Computed values

At the PBEsol level, InPbTe2 in P4/mmm shows a formation enthalpy of -0.3 eV per atom.

At the r2SCAN level, Ag2CdPb in F-43m shows a calculated density of 10.25 g/cm^3, a mean NN distance of 3.043 Å, a lattice parameter along the a axis of 7.027 Å and an average Ag-site bond length (8 nearest neighbors) of 3.043 Å.

At the LDA level, Ga5PSb4 in P4/mmm (at 4.5 GPa) (remark: doubtful) shows a density of states N(E) averaged over approximately EF ± 0.2 eV of 0.422 states/eV per atom.

According to GFN1-xTB (tight binding), 4H-silicon carbide (-1% biaxial strain in the (0001) plane) has an average electron effective mass of 0.53 m_e. Experimentally, unstrained SiC (4H, P63mc) has an electron mass of 0.4 m_e (per valley with 3 valleys, used for Richardson constant on (0001)).

According to GFN1-xTB (tight binding), In7P6As in R3m (+0.8% biaxial strain in the (0001) plane) has a strain energy of 1.210 meV per atom and a direction-averaged in-plane stress σip (positive for tension) of 0.899 GPa.

According to LDA, In6AlAs7 in I-4m2 (on the lattice of In6AlP7) has an average electron effective mass of 0.04 m_e.

According to GFN1-xTB (tight binding), AlB7N8 in Cmm2 (-3% uniaxial strain along [001], other dimensions held) (remark: doubtful) has an average electron effective mass of 1.17 m_e.

According to PW91, Ga2AlAs3 in I-4m2 has an average electron effective mass of 0.04 m_e.

According to PBE, CoCuSn2 in Pmn21 has a calculated density of 8.708 g/cm^3, a mean NN distance of 2.615 Å, a lattice parameter along the a axis of 3.965 Å, a lattice parameter b of 6.413 Å, a unit-cell edge length c of 5.398 Å and an average Sn-site bond length (6 nearest neighbors) of 2.715 Å.

At the PBE level, ordered Mg1.5Cd0.5CuTe3 in Pm shows a calculated density of 4.716 g/cm^3, a mean NN distance of 2.703 Å, a lattice parameter along the a axis of 7.710 Å, a lattice parameter b of 4.459 Å, a unit-cell edge length c of 11.04 Å and a ∠(a, c) of the conventional cell of 90.37 degrees.

According to r2SCAN, beta-zinc pyrovanadate in C2/m (-3.6% uniaxial strain along [100], other dimensions held) has a calculated electronic band gap of 2.1 eV.

At the PBE level, delafossite YCuO2 in R-3m (+1% uniaxial strain along [0001], other dimensions held) shows a strain energy of 1.292 meV per atom and an axial stress under uniaxial loading (tensile positive) of 2.589 GPa.

At the AM05 level, γ-TiCu (+1.6% uniaxial strain along [100]) shows a density of states N(E) averaged over approximately EF ± 0.2 eV of 0.629 states/eV per atom and a mean Fermi speed of 3.730 10⁵ m/s.

At the LDA level, GaSc5N6 in P-6m2 (+3% uniaxial strain along [0001]) shows a mean atomic volume of 13 Å³/atom.

At the LDA level, C15 ZrMn2 in Fd-3m (spins ferromagnetic) shows a magnetic moment per atom of 0.4 μB/atom.

According to PBEsol, YCuTe2 in P3m1 (-1.2% biaxial strain in the (10-10) plane) has a unit-cell edge length c of 6.700 Å, a calculated density of 6.343 g/cm^3, a mean NN distance of 2.663 Å, a distance from copper to the closest atom in its first coordination shell of 2.543 Å, a first-shell Cu bond distance (max.) of 2.574 Å and a lattice strain perpendicular to the (10-10) planes of 1.032 %.